{"compound": "V2Mn4GeSi", "space_group": "#123", "method": "HSE12", "bulk modulus K [GPa]": 270}